DFT results

TM predicts that the (100) surface of MgLaPt [P4/nmm] (6.3 Å film) has a N(E) within ~0.2 eV of E<sub>F</sub> of 0.998 states/eV per atom.
LDA gives the (10-10) surface of CoAuCuSn3 [P-3m1] (3.5 Å film) a work function Φ of 4.7 eV.
SevenNet-l3i5 (machine-learned potential) predicts that Y3MgZnGa [Cm] has a polycrystalline shear modulus in the Voigt-Reuss-Hill approximation of 18.99 GPa, an E<sub>Hill</sub> of 51.32 GPa, an excess enthalpy over a mechanical mixture of P-3m1 Y<sub>3</sub>Zn<sub>2</sub>Ga and P-3m1 Y<sub>3</sub>Mg<sub>2</sub>Ga of -4.890 meV/atom, an isotropic Poisson ratio (VRH) of 0.351, an aggregate compressional wave velocity V<sub>P</sub> of 4.112 km s⁻¹ and a shear sound speed (polycrystalline) of 1.969 km s⁻¹.
SOGGA gives Ce4Cu4O4Te3S [I4mm] a largest atomic spin magnetic moment of 0.894 Bohr magnetons.
PBEsol gives Cd<sub>2</sub>Ag<sub>3</sub>LiGe<sub>2</sub>Se<sub>6</sub>Te<sub>2</sub> [P1] a calculated energy band gap of 0.0 eV.
HSE12s gives the (100) surface of Ta10W [C2/m] (17.5 Å film) (remark: doubtful: it includes the strain energy of another functional's geometry) a surface formation energy of 2.9 J/m2.
LDA gives a neutral O vacancy defect (Vac<sub>O</sub>) in Sn<sub>2</sub>Rb<sub>2</sub>O<sub>3</sub> [R-3m] (28-atom cell, from the pure elements) (remark: doubtful: it includes the strain energy of another functional's geometry) a ΔE<sub>f</sub> of 4.3 eV.
HSE06 predicts that cobalt monogermanide [Pnma] (remark: doubtful: it includes the strain energy of another functional's geometry) has a formation energy from the elements of 0.1 eV atom⁻¹.
MS-PBEl gives CuSnBi [F-43m] a calculated energy band gap of 0.0 eV.
r2SCAN gives ordered RbCl<sub>0.8</sub>I<sub>0.2</sub> (1 0 0) [C2/m] (13.7 Å film) a VBM depth below vacuum of 4.6 eV.
MACE-MPA-0 (machine-learned potential) predicts that Sn<sub>5</sub>AlGe<sub>8</sub>Te<sub>14</sub> [Cm] (middle pair) (remark: doubtful: the cells may differ in a second way, such as a distortion that only some of them made, so their differences needn't come from the stated change) has a pair association energy (negative favors association) of 0.063 eV.
rMS-RPBEl gives a Cd-on-Nb substitution (Cd<sub>Nb</sub>) in cubic NbBaO<sub>3</sub> (1 in 8) (remark: doubtful: it includes the strain energy of another functional's geometry) a substitutional energy of 2.8 eV.
PET-OMAD-S (machine-learned potential) gives MgS [Cmc21] a polycrystalline shear modulus in the Voigt-Reuss-Hill approximation of 15.43 GPa, an E<sub>Hill</sub> of 42.36 GPa, an isotropic Poisson ratio (VRH) of 0.373, an aggregate compressional wave velocity V<sub>P</sub> of 6.058 km s⁻¹, a shear sound speed (polycrystalline) of 2.725 km s⁻¹ and a θ<sub>D</sub> from elastic constants of 324.0 K.
PET-OMAD-S (machine-learned potential) predicts that MgCa<sub>7</sub>C<sub>16</sub> [Fmmm] has a highest zone-center phonon frequency of the computed cell of 1934 cm-1.
r2SCAN+D3(BJ) gives a neutral In-on-Na antisite defect (In<sub>Na</sub>) in InCd<sub>2</sub>NaS<sub>4</sub> [I-42m] (32-atom cell, from the pure elements) a ΔE<sub>f</sub> of 2.8 eV.
PBEsol predicts that a Sn-on-Nb substitution (Sn<sub>Nb</sub>) in Nb<sub>2</sub>Ba<sub>4</sub>O<sub>9</sub> [P6<sub>3</sub>/m] (1 in 4) has a substitutional energy of 6.5 eV.
PET-OMat-S (machine-learned potential) gives the (100) surface of Ni2PtF8 [C2/m] (9.2 Å film) (remark: not the ground state) a surface formation energy of 0.5 J/m2.
HSE06 predicts that SnCdNa<sub>2</sub>Br<sub>6</sub> [R3] has a calculated largest spacing between adjacent energy levels near the Fermi level of 2.991 eV and a calculated energy gap between occupied and unoccupied states of 2.991 eV.
PBEsol predicts that Ag<sub>3</sub>Zr<sub>4</sub> (1 0 0) [I4/mmm] (8.4 Å film) has a N(E) within ~0.2 eV of E<sub>F</sub> of 1.062 states/eV per atom.
r2SCAN gives a neutral Se-on-S antisite defect (Se<sub>S</sub>) in Pt<sub>2</sub>TiS<sub>2</sub>Se<sub>4</sub> [P-3m1] (36-atom cell, from the pure elements) (remark: doubtful: it includes the strain energy of another functional's geometry) a ΔE<sub>f</sub> of 0.2 eV.
HISS predicts that In<sub>4</sub>Mo<sub>2</sub>Sc [I4/mmm] has a C<sub>33</sub> of 261.7 GPa, a C<sub>44</sub> of 51.67 GPa, a highest zone-center phonon frequency of the computed cell of 227.5 cm-1 and an isotropic Poisson ratio (VRH) of 0.286.
vdW-DF-cx gives PtIr<sub>5</sub> [Cmmm] a N(E) within ~0.2 eV of E<sub>F</sub> of 1.025 states/eV per atom.
HSE06 gives Y substituting for La in LaPt2Ag3 [P6/mmm] (1 in 6) a N(E) within ~0.4 eV of E<sub>F</sub> of 0.293 states/eV per atom.
r2SCAN gives magnesium carbodiimide (11-20) [R-3m] (6.5 Å film) a surface formation energy of 0.8 J/m2.
LDA gives SnSr<sub>4</sub>BaS<sub>6</sub> [C2/m] (remark: doubtful: it includes the strain energy of another functional's geometry) a formation energy from the elements of -2.1 eV atom⁻¹.
PBEsol predicts that Au<sub>3</sub>Pd<sub>4</sub>Sc (1 0 0) [I4/mmm] (4.1 Å film) has a work function Φ of 5.0 eV.
PBEsol gives YScO3 [Pmn21] a θ<sub>D</sub> from elastic constants of 516.3 K.
r2SCAN predicts that the (010) surface of TiNb2Mo3 [Amm2] (4.6 Å film) has a work function Φ of 4.5 eV.
PBEsol gives Al<sub>3</sub>Ag<sub>3</sub>WTi [Pmmm] a volume per atom of 16 Å3/atom.
PBEsol+SOC predicts that NiFe<sub>3</sub> [P2/m] has a N(E) within ~0.4 eV of E<sub>F</sub> of 0.995 states/eV per atom, a largest atomic spin magnetic moment of 2.544 Bohr magnetons and a maximum absolute local orbital moment of 0.052 Bohr magnetons.
r2SCAN predicts that an Au-on-Ti substitution (Au<sub>Ti</sub>) in D022 titanium trialuminide (1 in 9) has a lattice parameter along the a axis of 3.854 Å, a unit cell dimension c of 8.454 Å, an average of the 12 shortest interatomic distances from the doping site of 2.849 Å and a lattice volume change on a per-atom basis of 0.299 %.
PET-OMat-S (machine-learned potential) gives In<sub>2</sub>ZnLaMg [I-4m2] a polycrystalline shear modulus in the Voigt-Reuss-Hill approximation of 26.32 GPa, an E<sub>Hill</sub> of 67.41 GPa, a C<sub>11</sub> of 76.25 GPa, a C<sub>12</sub> of 37.40 GPa, a C<sub>13</sub> of 36.93 GPa and a C<sub>33</sub> of 86.88 GPa.